Computed values

InAuMgSe2 (P3m1, #156) by r²SCAN+rVV10 => magnetic moment 0.00 μB per atom
Cu5O4F (P21, #4) by r²SCAN => V/N 11.1 Å3/atom